compound & space group & system & method & remark & result \\
\hline
Co-Pd-Ni compound CoPdNi4 & P3m1 & +2.4% uniaxial strain along [11-20] & PBEsol & - & lowest optical phonon at the zone centre (negative if imaginary) 66.96 cm⁻¹ \\
W2Si3C5 & P3m1 & - & PBEsol & - & density of states within about 0.2 eV of the Fermi level 0.356 states/eV per atom; shear modulus (Hill average) 119.8 GPa; Young's modulus (Hill average) 306.6 GPa; elastic constant C11 431.0 GPa; elastic constant C12 136.0 GPa; elastic constant C13 114.5 GPa \\
Co4HfNbSi4 & Cmmm & +0.8% uniaxial strain along [100] & PBEsol & - & density of states within about 0.2 eV of the Fermi level 0.486 states/eV per atom; energy relative to the unstrained cell 0.878 meV/atom; uniaxial stress, positive in tension 2.620 GPa \\
cadmium mercury zinc oxide CdHg2Zn2O5 & R3m & - & r2SCAN & - & lattice constant a 3.378 Å; lattice constant c 44.51 Å; density 8.203 g/cm³; mean distance to the nearest neighbour 2.043 Å \\
titanium iron boride Ti2FeB6 & R-3m & - & SCAN & doubtful: it includes the strain energy of another functional's geometry & energy of formation -0.67 eV/atom \\
titanium tritelluride (TiTe3) & P4/mmm & - & SevenNet-0 (machine-learned potential) & - & energy of formation -0.08 eV/atom \\
IF3 & Cmc21 & at 1 GPa & HSE06+D3(BJ) & - & calculated band gap 3.03 eV \\
Sc4As3Se & Pm-3m & - & SevenNet-l3i5 (machine-learned potential) & - & volume 20.8 Å³/atom \\
LiCaAs & P4/nmm & - & r2SCAN & - & density 2.374 g/cm³; mean distance to the nearest neighbour 2.603 Å; lattice constant a 5.105 Å; lattice constant c 6.545 Å; mean distance from the Li site to its first shell of neighbours 2.451 Å \\
magnesium silver boride Mg2Ag6B & Fm-3m & - & PBEsol & - & bulk modulus 102 GPa \\
GeTi3C3Sn & Amm2 & - & PBEsol & - & lowest optical phonon at the zone centre (negative if imaginary) 49.76 cm⁻¹ \\
zinc silicon nitride (ZnSiN2) & R-3m & +0.5% uniaxial strain along [11-20] & DSH & - & calculated smallest direct gap 4.657 eV \\